First-principles data

crystal & method & remark & reaction barrier referenced to the separately adsorbed reactants [eV] \\
\hline
surface reaction between AlH3Cl* and RuCl3* giving RuHCl3* and AlH2Cl* on ruthenium (0001) & rev-vdW-DF2 & this method missed its lab check; only an estimate, as no saddle converged & 0.56 \\
*CH3C(O)CC(CH2)O + *O → *CH3C(O)CC(CH)O + *OH on Mo(110) & rev-vdW-DF2 & this method missed its lab check & 1.61 \\